Crystal & Space group & Functional & Result \\
\hline
Co₂La₂LiMgSi₄ & C222, orthorhombic & HSE06 hybrid DFT & magnetic moment per atom 0.33 μB per atom \\
CdI2-type hafnium diselenide & - & MN12-SX & electron effective mass 0.52 mₑ \\